Calculated properties

[DLPNO-CCSD(T)/CBS//B3LYP-D4 plus ωB97M-V/SMD solvation with no outer waters] the aqueous equilibrium [Ru(NH3)4(H2O)2]²⁺ + NH3 ⇌ [Ru(NH3)5(H2O)]²⁺ + H2O (remark: the same calculation in ωB97M-V/SMD missed its lab check; the method's mean absolute error on like measurements is 9.5 log units): log10 of the stability constant at 25 °C = 7.0
[a collision-limit estimate on CCSD(T)//PBE0-D3(BJ)] gas-phase reaction TiCp(NMe2)3 → TiCp(NMe2)2 + NMe2 (remark: not checked against measurements): upper bound on log10(k∞/s⁻¹) at 200 °C = -12.4, upper bound on log10(k∞/s⁻¹) at 300 °C = -6.8, upper bound on log10(k∞/s⁻¹) at 400 °C = -2.8
[rev-vdW-DF2//r²SCAN+rVV10] bulk NiCl2 (R-3m), etch reaction NiCl2(s) + pyridine(g) → NiCl2(py)(g) (py = pyridine) (remark: only r2SCAN+rVV10 has a lab check's verdict): ΔE_overall per atom removed = 0.84 eV
[r²SCAN+rVV10] amorphous Al2O3 with 7.2 F per nm², Cl atom (bonded to B, and to Al of the surface; Cl-B 2.08 Å, Cl-surface Al 2.25 Å) of intact adsorbed BCl3, coverage 0.90 per nm² (remark: one small patch, and a learned potential made the glass; the surface is metastable, as it has a lower form; partly dissociated, with a bond stretched by over 18%; at best metastable, as a reacted form is lower; a bond of the surface opens): vertical offset Δz from the highest non-H atom of the pre-adsorption surface = 0.6 Å
[HISS] w-AlN, Si on the N site (Si(N)), spin magnetic moments of 1 and 0 μB in charge states 0 and -1, respectively: total mass-weighted distortion ΔQ (0/-1) = 1.33 amu^½ Å, maximum ionic displacement between the 0 and -1 charge states = 0.11 Å
[RPBE] L12 NbZn3 (Pm-3m, no. 221) (remark: not checked against measurements): square of the Drude plasma energy, (ħω_p)² = 18.9 eV²
[transition-state theory on optB88-vdW//r²SCAN+rVV10] clean (110) facet of W, reaction AlMe2(OiPr) → AlC4H10O* + CH3* (AlMe2(OiPr) = isopropoxodimethylaluminium) at a full inhibitor layer of acetylacetone (enol) (bound by Hacac → C5H7O2* + ½ H2; 2.7 per nm²), less one molecule per cell,, 10 Pa gas pressure, 1.48 nm² cell (remark: not checked against measurements; from a constrained structure, not a true saddle; with estimated vibrations): decadic logarithm of the rate coefficient in s⁻¹ for reaction out of the adsorbed state at 250 °C = 12.6, log10 of the backward rate constant (s⁻¹) at 250 °C = 9.8, log10(r_fwd / s⁻¹) per site at 250 °C, reverse reaction neglected = 4.3
[hybrid DFT (HSE06)] zincblende AlSb, Mo on the Al site (Mo(Al)), using elemental reference phases for the atomic chemical potentials (remark: a hybrid suits this metal reservoir poorly; not checked against measurements): defect formation energy at mid-gap = 3.21 eV, q minimizing the formation energy E_f(q) at E_F = E_g/2 above the VBM = 0.00 e, formation energy in the +1 charge state with the Fermi level at the valence band maximum = 2.60 eV, formation energy in the 0 charge state with the Fermi level at the valence band maximum = 3.21 eV, formation energy in the -1 charge state with the Fermi level at the valence band maximum = 4.31 eV, formation energy in the -2 charge state with the Fermi level at the valence band maximum = 5.80 eV
[RPBE on r²SCAN geometries] cubic Co1 Si2 (Fm-3m, no. 225), Na interstitial (Na(i)) (remark: not checked against measurements): solution energy of Na relative to bulk Na = 3.08 eV
[rev-vdW-DF2] (0001)-oriented β-Si3N4 with 6.0 NH2 and 6.0 NH surface species per nm², band of the symmetric N-H stretch of weakly hydrogen-bonded NH2 bonded to Si (one mode per cell) at the reacting site before the step N-H* + SiH2I2 → N-SiH2I* + HI, A_cell = 1.5 nm² (remark: such values missed their lab check in r2SCAN+rVV10): vibrational frequency in the harmonic approximation = 3392 1/cm
[B2GP-PLYP-D3(BJ)//ωB97X-D3(BJ)] gas-phase dissociative ionization e⁻ + RuCp(dmpd) → RuCp⁺ + dmpd + 2 e⁻, dmpd: 2,4-dimethylpentadienyl (remark: not checked against measurements; spin-contaminated): thermochemical threshold at 0 K = 11.27 eV
[DFT (r2SCAN)] monoclinic HfO2, Si on the Hf site (Si(Hf)), defect charge of 0 (remark: such values missed their lab check): initial-state chemical shift of the oxygen 1s binding energy for one atom 1.6 Å from the centre of the defect, referenced to the perfect lattice = 0.59 eV, O 1s binding energy shift from the defect-free crystal in the initial-state approximation, for one atom 1.7 Å from the defect centre (lower value of 2 site types at this distance) = 0.24 eV, initial-state ΔE_B(O 1s) w.r.t. perfect crystal (avg. of 2 atoms at r = 1.7 Å from defect center, higher-valued of 2 site types at this r) = 0.57 eV, initial-state chemical shift of the oxygen 1s binding energy for one atom 2.7 Å from the centre of the defect, referenced to the perfect lattice = -0.52 eV, initial-state chemical shift of the oxygen 1s binding energy for one atom 2.8 Å from the centre of the defect, referenced to the perfect lattice = -0.70 eV, initial-state chemical shift of the oxygen 1s binding energy for one atom 2.9 Å from the centre of the defect, referenced to the perfect lattice = -0.70 eV
[LAK on r²SCAN geometries] amorphous oxide with a metal composition of In:Ga:Zn = 2:1:1, Zn atom (bonded to 4 O; 2.55 Å from the defect) at interstitial H (charge -1; as a hydroxyl; nearest metals In at 2.5 Å, Zn at 2.6 Å, Ga at 2.6 Å, In at 2.6 Å and In at 3.0 Å) (remark: such values missed their lab check; a learned potential made the glass; it may ionize in a larger cell; metals trap two of the electrons, and in HSE06 such forms are almost never as stable as charge +1; includes a lasting rearrangement of the glass): C_Q(⁶⁷Zn) = -12.0 MHz
[LAK on r²SCAN geometries] amorphous In-Zn-O with In:Zn = 1:1, O atom (bonded to 3 In and 1 Zn; 3.09 Å from the defect) at an O vacancy holding one H (charge +1; as H on metal; the missing O was bonded to 3 In and 1 Zn; nearest metals Zn at 2.0 Å, In at 2.2 Å, In at 2.2 Å, In at 2.7 Å and Zn at 3.3 Å) (remark: such values missed their lab check; a learned potential made the glass): electric quadrupole coupling constant C_Q of the O-17 nucleus = 3.29 MHz
[LAK on r²SCAN geometries] a-InGaZnO4 (cooling rate 270 K/ps), O atom (bonded to 1 In and 3 Zn; 3.70 Å from the defect) at an O vacancy holding one H (charge -1; as H on metal; the missing O was bonded to 2 In and 1 Ga; nearest metals Zn at 1.7 Å, In at 2.0 Å, In at 2.5 Å, Zn at 3.0 Å and Ga at 3.5 Å) (remark: such values missed their lab check; a learned potential made the glass; it may ionize in a larger cell; metals trap two of the electrons, and in HSE06 such forms are almost never as stable as charge +1): electric quadrupole coupling constant C_Q of the O-17 nucleus = 2.32 MHz
[ωB97X-D3(BJ)] gaseous InBr3, name: indium tribromide: zero-point vibrational energy = 0.065 eV
[ωB97M-V//ωB97X-D3(BJ)] gaseous (CH3)2CHNHC(N(CH3)2)NC(CH3)2 (remark: not checked against measurements): adiabatic EA = 0.07 eV
[CCSD(T)//ωB97X-D3(BJ)] gas-phase dissociative ionization e⁻ + GaMe(OiPr) → Ga(OiPr)⁺ + CH3 + 2 e⁻ (remark: not checked against measurements): thermochemical threshold at 0 K = 9.82 eV
[r²SCAN+rVV10] otherwise bare Si(001)-(2×1), reaction Br* + H* → HBr(g) (recombinative desorption) at the two atoms of one dimer (Si-Br and Ge-H), lateral cell area of 2.36 nm² (remark: this method missed its lab check on barriers; a lower path may exist; no saddle was found): barrier height = 2.55 eV
[r²SCAN+rVV10] am-SiO2 with a surface OH concentration of 4.1 per nm², Si atom (in C4H10O2Si; bonded to 2 O, and to 2 O of the surface) of the adsorbed product of the step O-H* + O-Si(OEt)3* → (O)2Si(OEt)2* + EtOH (earlier: Si(OEt)4 binds at O-H and loses OEt as EtOH), 0.69 nm⁻² coverage (remark: one small patch, and a learned potential made the glass; the surface is metastable, as it has a lower form; the product may have lower forms): smallest bonded Si–O distance = 1.61 Å, longest Si-O bond distance = 1.62 Å, shortest Si–O bond length to the surface = 1.63 Å, largest Si(adsorbate)–O(surface) bond distance = 1.66 Å, vertical offset Δz from the highest non-H atom of the pre-adsorption surface = 0.5 Å
[DFT (r2SCAN)] amorphous oxide with a metal composition of In:Ga:Zn = 3:1:1, Zn atom (neighbours O at 1.88, 1.93 and 2.00 Å; nearest metal In at 3.00 Å; 2.36 Å from the defect) at an O vacancy (charge +2; the missing O was bonded to 2 In and 2 Zn; nearest metals In at 2.2 Å, In at 2.3 Å, Zn at 2.4 Å, Zn at 2.8 Å and Zn at 3.0 Å) (remark: such values missed their lab check; a learned potential made the glass): C_Q(⁶⁷Zn) = 47.2 MHz, electric-field-gradient (EFG) asymmetry η = 0.65
[DFT (LDA)] wurtzite GaN with hafnium substituted on 6.25% of cation sites and a compensating cation-vacancy concentration of 2.08% of cation sites, σ = 0, single SQS configuration, Ga44Hf3N48 (remark: not checked against measurements): thickness-mode electromechanical coupling coefficient kt² = 2.4 %
[LAK ΔSCF on r²SCAN geometries] amorphous In-Zn oxide (In:Zn = 2:1), Zn atom (neighbours O at 1.93, 2.02 and 2.03 Å; H at 1.63 Å; nearest metal Zn at 2.88 Å; 1.63 Å from the defect) at interstitial H (charge -1; as H on metal; nearest metals Zn at 1.6 Å, In at 2.1 Å, In at 3.1 Å, In at 3.6 Å and Zn at 3.6 Å) (remark: not checked against measurements; a learned potential made the glass; usually not the lowest form at this charge; without the cell's charged background, about 0.2 eV higher per unit of positive charge): Zn 2p core-level binding energy shift relative to the Zn average in the defect-free film = -0.20 eV
[transition-state theory on rev-vdW-DF2//r²SCAN+rVV10] hydroxylated m-ZrO2(-111) with 4.5 bridging OH/nm², reaction aniline → NHPh* + H* (by N-H scission), 10 Pa gas pressure, 1.33 nm² cell (remark: this method missed its lab check on sticking probabilities; includes a rearrangement of the surface; with estimated vibrations): decadic logarithm of the rate coefficient in s⁻¹ for reaction out of the adsorbed state at 250 °C = 4.9
[PBEsol + Boltzmann transport] bare, flat fcc Cu(110) surface, cell cross-section parallel to the surface: 108 Å² (remark: the same calculation in r2SCAN missed its lab check): diffuse scattering fraction 1 - p (0 for specular scattering) = 0.112, direction-averaged (ρ − ρ_bulk)·d per surface of a thick film = 1.47 μΩ cm nm, thickness-normalised excess resistivity Δρ·d for one surface of a thick film, current in the [1-10] direction = 0.41 μΩ cm nm, thickness-normalised excess resistivity Δρ·d for one surface of a thick film, current in the [001] direction = 2.52 μΩ cm nm, 1 - p, unrelaxed (0 for a specular surface) = 0.116, surface-scattering contribution to the resistivity–thickness product per surface, thick-film limit, for fully diffuse scattering (p = 0) = 13.11 μΩ cm nm
[harmonic transition-state theory on r²SCAN+rVV10//rev-vdW-DF2] surface reaction CH2ICO* + O* ⟶ CHICO* + OH* on the Ru(0001) slab (remark: the same calculation in rev-vdW-DF2 missed its lab check on barriers; the barrier may be too low, as DFT didn't follow the whole path; a reactant or product has no intact minimum): log10(k_rev/s⁻¹) at 300 °C, per site at unit coverages = -3.9
[optB86b-vdW on r²SCAN geometries] hexagonal Al1 N1 Ti2 (P63/mmc, no. 194), Co diffusion via vacancies, on the Al sublattice, in a pair with one Al vacancy (remark: the same calculation in r2SCAN missed its lab check; diffusion in real samples may be far faster): diffusion activation energy at the equilibrium vacancy concentration, bulk Al reference = 3.95 eV
[rev-vdW-DF2] reaction Mo((CH3)3CN)2(N(CH3)2)2* → Mo((CH3)3CN)2(CH3NCH2)(N(CH3)2)* + H* on Mo(110) precovered with 2.3 (CH3)3CN per nm², lateral cell area: 1.75 nm²: C-H bond length in the transition state (breaking bond) = 1.58 Å, absolute value of the transition-state imaginary frequency, frozen slab = 948 1/cm, Bader charge on the adsorbate in the transition state (net) = -1.38 e, E_ZPE(TS) − E_ZPE(IS) = -0.11 eV
[scalar-relativistic CCSD(T)] an isolated pair of neutral He and Sr atoms, lowest electronic state found, relative to the separate atoms (remark: not checked against measurements): interaction energy at a separation of 0.7 Å = 78.64 eV, interaction energy at a separation of 0.8 Å = 52.09 eV, interaction energy at a separation of 0.9 Å = 35.94 eV, interaction energy at a separation of 1 Å = 25.37 eV, interaction energy at a separation of 1.1 Å = 18.04 eV, interaction energy at a separation of 1.2 Å = 12.82 eV
[r²SCAN+rVV10] borosilicate glass with four B to 15 Si (modelled as Si30B8O72), reaction B-O + NH3 → B-NH2 + H-O of one molecule with one B-O bond, at one 1.36 Å bond picked as typical, with the attacked B bonded to 3 O, and the leaving O to 1 B and 1 Si at an angle of 145° to the bond (remark: barely checked against measurements; the glass is a bond-switching model; probably about 0.2 eV too low, to judge by coupled cluster on molecules): E(TS) − E(free molecule) − E(empty glass) = 0.79 eV
[r²SCAN ΔSCF on r²SCAN+rVV10 geometries] Si(111), with one CH3 on each top Si atom, O atom (in CO2; bonded to C, and to Si of the surface) of reacted CO2 (turned into C2H3O2 (with CH3 from the slab, on Si)), coverage 0.87 per nm² (remark: not checked against measurements; other products may be lower): O 1s CLS vs. C-bonded O in gas-phase CO2 = -4.81 eV, initial-state part of BE(O 1s) − BE(1s of C-bonded O in CO2 gas) = -1.52 eV, final-state contribution to the O 1s core-level shift relative to O bonded to C in gas-phase CO2 = -3.29 eV
[HISS] N on O's site in amorphous In-Ga oxide (In:Ga = 1:5), at an O site originally bonded to Ga at 1.89 Å, Ga at 1.93 Å, Ga at 2.06 Å, Ga at 2.28 Å (remark: a learned potential made the glass; not checked against measurements, and a related check on crystals missed; a single hole may be bound too weakly; one site in one model; includes a lasting rearrangement of the glass): (0/+1) thermodynamic transition level below the conduction band edge = 2.20 eV, (0/+1) thermodynamic transition level above the valence band edge = 1.97 eV